- amorphous mixed oxide of indium, gallium and zinc in the atomic proportions 5:1:6, O atom (bonded to 3 In; to 4 In without the defect; 2.69 Å from the defect) at an O vacancy (charge 0; the missing O was bonded to 1 In, 1 Ga and 1 Zn; nearest metals Ga at 1.5 Å, Zn at 1.7 Å, In at 2.4 Å, Zn at 3.2 Å and In at 3.7 Å): r²SCAN (remark: not checked against measurements; a learned potential made the glass; with the core hole its sign may differ) initial-state O 1s core-level shift (CLS) from the mean O binding energy in the defect-free film -0.16 eV, defect-induced initial-state shift in the O 1s binding energy of the same atom -0.15 eV
- the first intermediate in the aqueous cleavage of the Y-O bond of YF2(H2O)-OY(OH)2(H2O) (a cluster model of Y2O3) by HF2⁻, 3 further explicit waters, etchant at 1 mol/L, a path on which the metal first binds the new group; at this point: with the bond whole and a new group other than water on the metal: B3LYP-D4/C-PCM interatomic distance r(Y-O) for the bond to the departing group 2.303 Å
- one Ti atom on free-standing monolayer 1H-WS2 with one S vacancy in the upper face: rev-vdW-DF2 on r2SCAN+rVV10 geometries (remark: not checked against measurements) activation energy for passing through the sheet from above, starting from the landing site 4.70 eV, Eb(bottom→top) through the sheet, referenced to the landing site 2.16 eV
- Ni2 Si1 (No. 62), Cu on the Ni site, Ni site, Wyckoff 4c, nearest neighbor Si, dNN = 2.32 Å: r2SCAN + defect scattering theory (remark: not checked against measurements) isotropic average of the dilute-limit defect resistivity per at.% 3.17 μΩ cm per at.%, specific residual resistivity along the a axis (dilute limit) 3.16 μΩ cm per at.%, dρ_0,b/dc (c → 0) 3.08 μΩ cm per at.%, c-axis residual resistivity per atomic percent in the dilute limit 3.27 μΩ cm per at.%
- the aqueous reaction H2O + SiH(OSiH3)3 → Si(OH)(OSiH3)3 + H2, undissociated molecules at 1 mol/L in pure water, no explicit solvent: PBE0-D3(BJ)/SMD//B3LYP-D4 (remark: checked against only a few measurements) Gibbs free energy of reaction at 25 °C -78.4 kJ/mol
- model native oxide of Cu: Cu2O(100), bridging OH coverage 5.6 per nm², reaction OH* + BuPO3H2 → O2P(OH)Bu* + H2O (BuPO3H2 = butylphosphonic acid), surface cell area 1.43 nm², p = 10 Pa: transition-state theory on optB88-vdW//r2SCAN+rVV10 (remark: r2SCAN+rVV10 missed its lab check on sticking probabilities) log10 of the site-normalised net rate (s⁻¹) at 150 °C, parallel reactions not considered 4.3, log10 of the site-normalised net rate (s⁻¹) at 250 °C, parallel reactions not considered 4.3, log10 of the site-normalised net rate (s⁻¹) at 350 °C, parallel reactions not considered 4.2, log10 of the site-normalised net rate (s⁻¹) at 450 °C, parallel reactions not considered 3.9
- amorphous SiO2 with 4.1 OH per 100 Å² of surface, 1-octanethiol adsorbed, 2.90 nm² of surface per supercell: transition-state theory on r2SCAN+rVV10 (remark: not checked against measurements; one patch of a glass that a learned potential made; the slab has a lower form) molecular desorption activation energy from the local Arrhenius slope at 250 °C 0.92 eV, log10 of the pre-exponential factor for molecular desorption in s⁻¹ at 250 °C 18.4, log10 of the first-order rate constant for molecular desorption in s⁻¹ at 150 °C 7.4, log10 of the first-order rate constant for molecular desorption in s⁻¹ at 250 °C 9.5, log10 of the first-order rate constant for molecular desorption in s⁻¹ at 350 °C 10.9, log10 of the first-order rate constant for molecular desorption in s⁻¹ at 450 °C 11.9
- β-Si3N4(0001) with 6.0 NH2 and 6.0 NH per nm², band of the antisymmetric C-H stretch of CH3 bonded to Si (4 modes per cell) at the reacting site after the step N-H* + SiMe2(NMe2)2 → N-SiMe2(NMe2)* + HNMe2, 1.5 nm² cell: PBEsol (remark: the product may have lower forms) average bond length for the stretching mode 1.104 Å
- wz-AlN:Be,Hf with 8.33% Be and 8.33% Hf as percentages of all cation sites, no applied stress, one SQS realization with cell contents Al40Be4Hf4N48, uniformly poled (one domain): PBEsol (remark: the same calculation in r2SCAN+rVV10 missed its lab check) piezoelectric charge constant d33 10.8 pm/V, piezoelectric charge constant d31 -4.1 pm/V, piezoelectric charge constant d15 -2.9 pm/V, piezoelectric strain coefficient d33,f of a laterally clamped film, along c 7.33 pm/V
- *CH3CH(CH3)OH → *CH3C(CH3)OH + *H over Rh(111): RPBE//rev-vdW-DF2 Ea from the adsorbed reactant 1.10 eV, TS energy vs. gas-phase reactant 1.16 eV
- the gas-phase reaction AlMe2(OH) → AlMe(OH) + Me: ωB97M(2)//PBE0-D3(BJ) (remark: not checked against measurements) bond strength as the dissociation enthalpy at T = 298 K 349.4 kJ/mol
- a free-standing (0001) film of 5 cation layers cut from α (corundum, R-3c) Ga2O3, indexed on a 5.0 × 5.0 × 13.4 Å cell, bare: one-shot HSE06 on r2SCAN+rVV10 orbitals and geometries (remark: not checked against measurements; the k-mesh can miss a band edge) electron affinity from the bulk CBM, averaged over both surfaces 3.44 eV
- low-density amorphous InGaZnO4 (4.75 g/cm³), O atom (bonded to 2 In, 1 Ga and 1 Zn at 1.91 to 2.60 Å), quenched, defect-free, sample ID 7: r²SCAN (remark: such values missed their lab check; a learned potential made the glass) C_Q(¹⁷O) 5.08 MHz, electric field gradient asymmetry parameter 0.17
- Mo(CH2CCH2)* → Mo* + CH2CCH2* on the Mo(111) surface: rev-vdW-DF2 (remark: the saddle has no imaginary mode on a rigid slab) molybdenum-carbon distance in the activated complex (bond being broken) 2.92 Å, total net Bader charge of the adsorbed species in the TS geometry -1.10 e, ZPVE correction to the forward barrier height -0.04 eV
- reaction TiFCl3(g) → TiFCl2(g) + Cl(g): CCSD(T)//ωB97X-D3(BJ) (remark: not checked against measurements; some of this molecule's thresholds have a large triples correction) ΔE_diss(0 K) 3.96 eV
- GaAl7N8 (Cm), Ru on Al's site, an ordered alloy, on the 4b site with 4 N neighbours at a mean 1.89 Å: HSE06 (remark: less sure for a partly filled d or f shell; the host's gap may be too narrow) charge-state transition level (+/2+) referenced to the VBM 0.78 eV, charge-state transition level (+/2+) under the CBM 4.45 eV, charge-state transition level (0/+) referenced to the VBM 2.72 eV, donor ionization energy (0/+) 2.51 eV, acceptor ionization energy (-/0) 3.39 eV, charge-state transition level (-/0) under the CBM 1.84 eV